DFT results

[ωB97X-D3(BJ)] gaseous C2F5CH=CH2⁻, doublet, much stretched, anion of: 3,3,4,4,4-pentafluoro-1-butene (remark: the ion is at best metastable): ZPE = 1.782 eV
[ωB97X-D3(BJ)] gaseous HfCpF2, name: (cyclopentadienyl)difluorohafnium: ZPE = 2.402 eV
[ωB97X-D3(BJ)] gaseous WCp(CO)(NO)⁺, doublet, cation of: carbonyl(cyclopentadienyl)(nitrosyl)tungsten: ZPE = 2.773 eV
[ωB97X-D3(BJ)] gaseous TaO2⁺, singlet, cation of: tantalum dioxide: ZPE = 0.155 eV
[ωB97X-D3(BJ)] gaseous RuH(PF3)3⁻, singlet, anion of: hydridotris(trifluorophosphine)ruthenium: ZPE = 1.042 eV
[ωB97X-D3(BJ)] gaseous IrH2Cl⁻, doublet, anion of: chlorodihydridoiridium: ZPE = 0.389 eV
[ωB97X-D3(BJ)] gaseous W(SiMe3)F5, name: pentafluoro(trimethylsilyl)tungsten: ZPE = 3.386 eV
[ωB97X-D3(BJ)] gaseous Ta(tBu)F4⁺, doublet, cation of: (tert-butyl)tetrafluorotantalum: ZPE = 3.521 eV